First-principles data

AgAuIn2 [#123], under 10 GPa pressure / DFT-PBEsol / density of electronic states g(E) within roughly 0.2 eV on either side of the Fermi level: 0.269 states/eV per atom
LaPdSi [#187], [1-100] axis strained uniaxially by -1.2% / LDA (VWN) / density of electronic states g(E) within roughly 0.2 eV on either side of the Fermi level: 0.766 states/eV per atom / Fermi-surface average of vF: 3.756 10⁵ m/s
MoCu [#194] / DFT (LDA) / density of electronic states g(E) within roughly 0.2 eV on either side of the Fermi level: 1.161 states/eV per atom / Fermi-surface average of vF: 2.685 10⁵ m/s
PbSi3 [P3m1] / DFT (r2SCAN) / density of electronic states g(E) within roughly 0.2 eV on either side of the Fermi level: 0.135 states/eV per atom
HfNi2Ge [#194] / DFT-PBEsol / density of electronic states g(E) within roughly 0.2 eV on either side of the Fermi level: 0.657 states/eV per atom / Voigt–Reuss–Hill shear modulus: 90.10 GPa / Young's modulus (Voigt–Reuss–Hill average): 232.8 GPa / stiffness matrix element C11: 318.5 GPa / stiffness matrix element C12: 149.3 GPa / stiffness matrix element C13: 110.2 GPa
La2CaAl [P4/mmm] / r2SCAN+SOC / density of electronic states g(E) within roughly 0.2 eV on either side of the Fermi level: 1.359 states/eV per atom / Fermi-surface average of vF: 2.277 10⁵ m/s
RhCu2In [#123] / DFT (LDA) / density of electronic states g(E) within roughly 0.2 eV on either side of the Fermi level: 0.239 states/eV per atom / Fermi-surface average of vF: 6.670 10⁵ m/s
NbW2Pt3 [#123] / WC / density of electronic states g(E) within roughly 0.2 eV on either side of the Fermi level: 0.732 states/eV per atom